| formula | symmetry | case | theory | remark | defect formation enthalpy ΔHf [eV] |
|---|---|---|---|---|---|
| GeSi4C | Imm2 | neutral C vacancy, 30-atom cell, from the pure elements | MACE-MPA-0 (machine-learned potential) | - | 0.45 |
| RuNiCuAl3 | P3m1, No. 156 | neutral Ni-on-Ru antisite defect, relative to the pure elements, supercell of 36 atoms | r²SCAN | - | -0.09 |
| W2Mo3S4Se6 | Cm | neutral S vacancy (site 1 of 4), 30-atom cell, from the pure elements | r2SCAN+D3(BJ) | - | 3.38 |
| Ca2Cu3NiAs4 | P-4m2, No. 115 | neutral vacant As site (site 3 of 3), relative to the pure elements, supercell of 30 atoms | r²SCAN | - | 3.30 |
| ZrSe2Br2 | C2/m, No. 12 | neutral vacant Se site (site 2 of 2), relative to the pure elements, supercell of 30 atoms | HSE06+D3(BJ) | doubtful: it includes the strain energy of another functional's geometry | 0.62 |
| MgZn2Se2Te | P3m1, No. 156 | neutral vacant Zn site (site 2 of 4), relative to the pure elements, supercell of 48 atoms | r²SCAN | doubtful | 3.05 |
| Au2Ag | I4_1/amd, No. 141 | neutral vacant Ag site, 24-atom supercell, Au-rich conditions | r²SCAN | - | 0.52 |
| La3InSn3 | P-1 | neutral In vacancy, 28-atom cell, from the pure elements | GGA-PBEsol | - | 1.05 |
| Sb2S3 | - | neutral Sb vacancy (site 2 of 2) in a sheet, 30-atom cell, S-rich | PET-OMat-S (machine-learned potential) | - | 1.51 |
| In3AlAs4 | R3m, No. 160 | neutral interstitial As, relative to the pure elements, supercell of 48 atoms | SevenNet-0 (machine-learned potential) | - | 1.29 |
| TaWS3Te | P1, No. 1 | neutral W-on-Ta antisite defect (6-fold site), relative to the pure elements, supercell of 24 atoms | r2SCAN+rVV10 | - | 0.99 |
| ScNi8Au3 | R3m, No. 160 | neutral vacant Ni site (site 1 of 4), relative to the pure elements, supercell of 36 atoms | GGA-PBEsol | - | 0.79 |